## low-density amorphous InGaZnO4 (5.24 g/cm³), O atom (bonded to 2 Ga and 1 Zn at 1.87 to 1.96 Å), quenched sample no. 2, free of defects
HSE06 on r²SCAN geometries results
remark: such values missed their lab check; a learned potential made the glass
C_Q(¹⁷O): 4.67 MHz